{"compound": "SeO2", "space_group": "Pnma, No. 62", "method": "r²SCAN+rVV10", "net magnetic moment μ [μ_B/atom]": 0.00}
{"compound": "BaAuTl3", "space_group": "I4mm, No. 107", "method": "PBEsol", "density [g/cm³]": 10.78, "N(EF) [per eV per atom]": 0.52}
{"compound": "Li14P2O3N6", "space_group": "P-3, No. 147", "method": "r²SCAN+rVV10", "mean atomic volume [Å³ per atom]": 8.7}
{"compound": "Li2NiFeO4", "space_group": "P2/m, No. 10", "method": "r²SCAN+U", "remark": "the magnetic order is undecided", "maximum on-site magnetic moment [μ_B]": 3.94, "magnetization [T]": 0.99, "unsigned degree of spin polarisation at EF [%]": 100, "magnetic energy difference ΔE = E_other − EFM (lowest-energy other order) [meV per magnetic atom]": 3}
{"compound": "LiYS2", "space_group": "R-3m, No. 166", "method": "a calculation of effective masses (r²SCAN on HSE06's structure, without spin-orbit coupling)", "direction-averaged hole mass [m_e]": 0.97, "electron DOS mass [m_e]": 1.23, "electron effective mass in the lightest direction [m_e]": 0.46, "heaviest principal electron mass [m_e]": 0.56, "splitting between the lowest and next conduction bands at the conduction band minimum [eV]": 3.34, "hole density-of-states effective mass [m_e]": 2.70}
{"compound": "RbBiF4", "space_group": "P21, No. 4", "method": "rev-vdW-DF2", "mean atomic volume [Å³ per atom]": 21.1}
{"compound": "SrGa2S4", "space_group": "Cccm, No. 66", "system": "temperature: 300", "method": "Boltzmann equation in PET-MAD, on a structure that the potential relaxed and DFT didn't", "isotropic average of the lattice thermal conductivity κl at 300 K from MLP-based BTE calculations [W m-1 K-1]": 3.38, "highest principal lattice thermal conductivity at 300 K from the Peierls–Boltzmann equation with a machine-learned force field [W m-1 K-1]": 5.40, "MLIP-BTE phonon thermal conductivity at 300 K, minimised over all directions [W m-1 K-1]": 2.37, "max-to-min anisotropy ratio of the phonon thermal conductivity at 300 K from BTE calculations with a machine-learned force field": 2.28, "average lattice thermal conductivity without isotope scattering at 300 K from the Boltzmann transport equation with a machine-learned interatomic potential [W m-1 K-1]": 3.41, "average fractional linewidth Γ/ω at T = 300 K from the phonon BTE with an ML potential [%]": 2.5}
{"compound": "TiP-type ZrAs", "method": "r²SCAN", "lowest principal value of ρe-ph at 300 K from the r2SCAN functional [μΩ-cm]": 32.29, "resistivity anisotropy ρ_max/ρ_min (r2SCAN)": 1.61, "phonon-limited resistivity at 77 K from the Ziman formula (r2SCAN) [μΩ-cm]": 5.30, "temperature coefficient of the phonon-limited resistivity at 300 K in r2SCAN [% per K]": 0.366, "τ_Drude(300 K) [fs]": 15.2, "unscreened plasma frequency ωp from the r²SCAN functional [eV]": 2.95}
{"compound": "Ni3PdBe4", "space_group": "Im-3m, No. 229", "method": "r²SCAN", "remark": "the magnetic order is undecided", "net magnetic moment μ [μ_B/atom]": 0.05}
{"compound": "B2 MgAg", "method": "phonons alone in PBEsol, at 300 K", "electron mean free path at 300 K [nm]": 25.8}
{"compound": "LiRu3Al4", "space_group": "P4/mmm, No. 123", "method": "r²SCAN", "e-ph-limited resistivity at 300 K, minimised over current direction [μΩ-cm]": 11.72, "maximum-to-minimum directional resistivity ratio": 3.67, "phonon-limited resistivity at 77 K from the Ziman formula (r2SCAN) [μΩ-cm]": 1.94, "temperature coefficient of the phonon-limited resistivity at 300 K in r2SCAN [% per K]": 0.382, "Drude relaxation time at 300 K (r2SCAN) [fs]": 12.6, "unscreened plasma frequency ωp from the r²SCAN functional [eV]": 5.01}
{"compound": "MgPt2ZnSn2", "space_group": "I-42d", "method": "r²SCAN+rVV10", "formation enthalpy [eV atom⁻¹]": -0.60}
{"compound": "Li6NBr3", "space_group": "Fm-3m", "method": "r²SCAN+D4", "net magnetic moment μ [μ_B/atom]": 0.00}
{"compound": "TmAg2AsS4", "space_group": "P2, No. 3", "method": "a switching path (energies and Berry phases in r²SCAN+rVV10)", "intrinsic ferroelectric switching field Esw [MV/cm]": 12.3}
{"compound": "Ti36Al20N21", "space_group": "P-3m1, No. 164", "method": "r²SCAN", "degree of current spin polarization (negative when minority-spin dominated) [%]": 0.0, "max. eigenvalue of the ωp tensor [eV]": 3.61, "resistivity × mean free path (ρλ) [10⁻¹⁶ Ω m²]": 22.9, "product of bulk resistivity and mean free path along the most favourable axis [10⁻¹⁶ Ω m²]": 15.5, "RMS Fermi velocity vF,rms [10⁵ m/s]": 3.31}
{"compound": "LiHfRh2", "space_group": "Fm-3m, No. 225", "method": "r²SCAN, for the best-conducting or the mean polarisation", "photon energy at which the imaginary part of the interband dielectric function reaches 1 (highest-conductivity polarization or polarization average) [eV]": 0.37}
{"compound": "CsLuBeTe3", "space_group": "Cmcm, No. 63", "method": "r²SCAN+rVV10 with independent particles and r²SCAN+rVV10's gap", "ε∞ (IPA)": 6.52, "polarization anisotropy of the absorption onset [eV]": 1.02}
{"compound": "SrGeP2", "space_group": "I-42d, No. 122", "method": "r²SCAN", "mean atomic volume [Å³ per atom]": 24.3}
{"compound": "ScMnPd6", "space_group": "Fm-3m, No. 225", "method": "PBE", "net magnetic moment μ [μ_B/atom]": 0.51}
{"compound": "K8(BO3)2(O2)", "space_group": "C2/m", "method": "HSE06", "calculated bandgap [eV]": 3.73}
{"compound": "ZrNb2O6F2", "space_group": "Cm", "method": "r²SCAN+rVV10", "lowest optical phonon frequency [1/cm]": 92, "highest Γ-point phonon frequency including LO–TO splitting [1/cm]": 960}
{"compound": "K2ZnF4", "space_group": "I4/mmm", "method": "HSE06", "calculated bandgap [eV]": 6.78}
{"compound": "Y2ScOsC4", "space_group": "Immm, No. 71", "method": "r²SCAN", "ΔE vs. competing phases [meV per atom]": 91, "N(EF) [per eV per atom]": 0.32}
{"compound": "MoRh2Zn", "space_group": "P4/mmm, No. 123", "method": "r²SCAN with the coupling to phonons", "r2SCAN Sommerfeld coefficient [mJ/(mol K²)]": 8.11}
{"compound": "RbCON", "space_group": "R-3c, No. 167", "method": "r²SCAN", "formation enthalpy [eV atom⁻¹]": -1.11}
{"compound": "BaMg2Cd2", "space_group": "I4/mmm, No. 139", "method": "PBEsol", "mean atomic volume [Å³ per atom]": 28.4}
{"compound": "Cs2Li2ZrPo4", "space_group": "C2/m, No. 12", "method": "r²SCAN", "static dielectric constant κ": 74.5}
{"compound": "cubic Ti3Sb", "method": "r²SCAN", "density [g/cm³]": 6.15, "ΔE vs. competing phases [meV per atom]": -38, "N(EF) [per eV per atom]": 0.64}
{"compound": "Cs3AuO", "space_group": "P63/mmc, No. 194", "method": "HSE06", "calculated bandgap [eV]": 2.46}
{"compound": "ZrSiI", "space_group": "P4/nmm, No. 129", "method": "r²SCAN+rVV10, for the best-conducting or the mean polarisation", "lowest plasmon energy (best-conducting or mean polarization) [eV]": 18.05}
{"compound": "Ba5O4(O2)", "space_group": "Cm, No. 8", "method": "a learned potential, harmonic, on a structure that the potential relaxed and DFT didn't", "lowest Γ-point optical phonon frequency from a machine-learned potential (negative if imaginary) [1/cm]": 46, "ML-potential frequency of the top Gamma-point phonon excluding the LO shift [1/cm]": 927, "lowest phonon frequency at cell-doubling wavevectors from a machine-learning potential (negative if imaginary) [1/cm]": 37, "most negative phonon frequency (MLIP, 0 if no imaginary modes) [1/cm]": 0, "maximum phonon frequency (machine-learning potential) [1/cm]": 928, "average vibrational frequency calculated with a machine-learned force field [1/cm]": 201}
{"compound": "LuScIr", "space_group": "Pnma, No. 62", "method": "r²SCAN", "net magnetic moment μ [μ_B/atom]": 0.00}